Within rev-vdW-DF2, the reaction Si3H8* → SiH3SiH2SiH2* + H* on Ni-terminated δ-Ni2Si(100) (axes b < a < c) precovered with 2.9 CH2CHCH2 per nm² (1.05 nm² cell) (remark: the layer rearranges into a higher form than its reference, and a lower one may exist) is found to have a Si-H bond length in the transition state (breaking bond) of 3.00 angstrom, a magnitude of the TS imaginary frequency with the slab atoms held fixed of 133 cm^-1, a q_ads(TS), net Bader charge of -0.14 e and a ZPE difference between transition state and initial state of -0.05 eV.